PET-OMAD-S (machine-learned potential) run on TiCoBi (#216) (remark: without LO-TO splitting) finished: highest Γ-point phonon frequency = 235 1/cm
rVV10 run on Hf2PtSe3Te3 (#8), -3% uniaxial strain along [010], other dimensions held (remark: without LO-TO splitting) finished: highest Γ-point phonon frequency = 210 1/cm
SevenNet-l3i5 (machine-learned potential) run on CoAg2SnTe4 (I-42m) (remark: not the ground state; without LO-TO splitting) finished: highest Γ-point phonon frequency = 184 1/cm
r2SCAN+D3(BJ) run on Zr2SnPtS8 (#156) (remark: without LO-TO splitting) finished: highest Γ-point phonon frequency = 366 1/cm
r2SCAN+D3(BJ) run on Bi3InS6 (R3m) (remark: without LO-TO splitting) finished: highest Γ-point phonon frequency = 279 1/cm
r2SCAN run on D022 VNi3 (I4/mmm), +1.6% uniaxial strain along [001], other dimensions held (remark: without LO-TO splitting) finished: highest Γ-point phonon frequency = 274 1/cm
PBEsol run on In3Al2Sb5 (Imm2) (remark: without LO-TO splitting) finished: highest Γ-point phonon frequency = 301 1/cm
PBEsol run on In3PSb2 (#156) (remark: without LO-TO splitting) finished: highest Γ-point phonon frequency = 292 1/cm
HSEsol run on MoPt2-type VPt2, -2.25% biaxial strain in the (010) plane (remark: without LO-TO splitting) finished: highest Γ-point phonon frequency = 249 1/cm
PET-OMAD-S (machine-learned potential) run on ordered In0.25Ga0.75P0.75As0.25 (#160) (remark: without LO-TO splitting) finished: highest Γ-point phonon frequency = 360 1/cm
PBEsol run on Na2AgBi (#63) (remark: without LO-TO splitting) finished: highest Γ-point phonon frequency = 185 1/cm
HSE06 run on L12 Ni3Ge (#221), +1.6% uniaxial strain along [111] (remark: without LO-TO splitting) finished: highest Γ-point phonon frequency = 300 1/cm
r2SCAN run on Tl3InP2As2 (#5) (remark: without LO-TO splitting) finished: highest Γ-point phonon frequency = 304 1/cm
PET-OMat-S (machine-learned potential) run on Mg2Zn2S3Te (Amm2), at 4 GPa (remark: without LO-TO splitting) finished: highest Γ-point phonon frequency = 408 1/cm
PET-OMAD-S+D3(BJ) (machine-learned potential) run on ZrTiSnS6 (#156), +2% uniaxial strain along [11-20], other dimensions held (remark: without LO-TO splitting) finished: highest Γ-point phonon frequency = 365 1/cm
optB88-vdW run on PtSi2 (#58) (remark: without LO-TO splitting) finished: highest Γ-point phonon frequency = 433 1/cm
r2SCAN run on Ta3W2Mo (#10) (remark: without LO-TO splitting) finished: highest Γ-point phonon frequency = 225 1/cm
r2SCAN run on IrNiSi4 (#123) (remark: without LO-TO splitting) finished: highest Γ-point phonon frequency = 430 1/cm
PBEsol run on Cu2Al2S3Te (C2), +2.25% biaxial strain in the (100) plane, other dimensions held (remark: without LO-TO splitting) finished: highest Γ-point phonon frequency = 394 1/cm
HSE06 run on ordered Mg0.5Hg0.5Te (#122), at 1 GPa (remark: without LO-TO splitting) finished: highest Γ-point phonon frequency = 264 1/cm
PBEsol run on B2 RuZr (#221) (remark: without LO-TO splitting) finished: highest Γ-point phonon frequency = 189 1/cm
rVV10 run on HfZrTiS6 (#156) (remark: without LO-TO splitting) finished: highest Γ-point phonon frequency = 346 1/cm
r2SCAN run on CaAuCuGe2 (I-4m2) (remark: without LO-TO splitting) finished: highest Γ-point phonon frequency = 243 1/cm
r2SCAN+D3(BJ)-ATM run on BaCaLa2O5 (Immm) (remark: without LO-TO splitting) finished: highest Γ-point phonon frequency = 695 1/cm
rVV10 run on Sn3S5Se (#157) (remark: without LO-TO splitting) finished: highest Γ-point phonon frequency = 303 1/cm
PBEsol run on TiNbGaAl (#47), -1% biaxial strain in the (100) plane (remark: without LO-TO splitting) finished: highest Γ-point phonon frequency = 333 1/cm
r2SCAN run on BaNi3 (#166) (remark: without LO-TO splitting) finished: highest Γ-point phonon frequency = 264 1/cm
LDA run on CuAlSnSe4 (#82), -1% biaxial strain in the (001) plane (remark: without LO-TO splitting) finished: highest Γ-point phonon frequency = 361 1/cm
LDA run on GaAl2SbAs2 (#44) (remark: without LO-TO splitting) finished: highest Γ-point phonon frequency = 354 1/cm
HSEsol+SOC run on MgHgBeS3 (Imm2) (remark: without LO-TO splitting) finished: highest Γ-point phonon frequency = 545 1/cm
rVV10 run on rhombohedral dibismuth tritelluride (remark: without LO-TO splitting) finished: highest Γ-point phonon frequency = 133 1/cm [experimental value: highest zone-centre phonon = 134 cm⁻¹ (single crystal, 298 K, A1g Raman mode, bulk, Raman spectroscopy)]
r2SCAN run on Sc2Te3 (C2/c), at 4 GPa (remark: without LO-TO splitting) finished: highest Γ-point phonon frequency = 273 1/cm